Simulation summary

1. HfTiO4 (hafnium titanate) (#12), -0.8% biaxial strain in the (001) plane: DFT (PBEsol) (remark: doubtful) hole mass (harmonic mean over directions) 1.797 m_e